Computed values

tetragonal lead titanium oxide, interstitial N atom; HSE (remark: this charge state isn't settled); r_min(N–O), charge state q = +3 1.25 Å; r_min(N–O), charge state q = 0 1.33 Å; r_min(N–O), charge state q = -1 1.42 Å; r_min(N–Ti), charge state q = -3 1.87 Å
cubic yttrium(III) oxide [Ia-3], interstitial N atom; DD-RSH-CAM; r_min(N–O), charge state q = +3 1.24 Å; r_min(N–O), charge state q = +2 1.33 Å; r_min(N–O), charge state q = +1 1.22 Å; r_min(N–O), charge state q = 0 1.33 Å; r_min(N–O), charge state q = -1 1.46 Å
tetragonal barium titanium oxide [P4mm], N-for-O substitution, Wyckoff position 2c, coordinated by 2 Ti at an average distance of 1.99 Å; r²SCAN (remark: the perfect host is probably unstable at 0 K; this charge state isn't settled); r_min(N–O), charge state q = +3 1.43 Å; off-centre displacement of the N atom at charge +3 1.41 Å
anatase titanium(IV) oxide [I41/amd], interstitial N atom; r²SCAN (remark: this charge state isn't settled); r_min(N–O), charge state q = +5 1.24 Å; r_min(N–O), charge state q = +3 1.27 Å; r_min(N–O), charge state q = +2 1.37 Å